Simulation summary

Within r2SCAN+rVV10+SOC, a Hf dopant on a Nb site (Hf_Nb) (site 1 of 2) in niobium diselenide (NbSe₂) (P6₃/mmc, No. 194) (1 in 12) (remark: doubtful: it includes the strain energy of another functional's geometry) is found to have a substitution energy of -1.27 eV.

Within r2SCAN+SOC, Zr₅Si₄ (P6₃/mcm, No. 193) is found to have a density of states within about 0.4 eV of the Fermi level of 0.481 states/eV per atom.

An In dopant on a Sn site (In_Sn) (site 1 of 3) in Sn₄ZnCu₃Sr₂ (C222, No. 21) (1 in 12) was studied in HSE06, where its substitution energy equals 0.07 eV.

Within r²SCAN, TiZr₄Hf₃N₈ (R-3m, No. 166) is found to have a lattice constant a of 6.395 Å and a lattice constant c of 15.72 Å.

The (100) surface of CsNaTe (P4/nmm) (13.1 Å film) was studied in LDA (remark: doubtful: it includes the strain energy of another functional's geometry), where its surface energy equals 0.32 J/m².

Hf₃S₂Se₃Te (Cm, No. 8) was studied in vdW-DF3-opt1 (remark: doubtful: the gap is so narrow that the bands may be crossed or inverted), where its computed band gap equals 0.06 eV.

A Bi dopant on a Sn site (Bi_Sn) in Sn₂AlLa₉ (P4/mmm, No. 123) (1 in 4) was studied in PBEsol, where its density of states within about 0.4 eV of the Fermi level equals 1.184 states/eV per atom.

Within SevenNet-0 (machine-learned potential), a neutral Si-site vacancy (V_Si) (site 1 of 3) in Ge₄Si₃ (I-4m2, No. 119) (70-atom cell, Si-rich) is found to have a formation energy of 1.76 eV.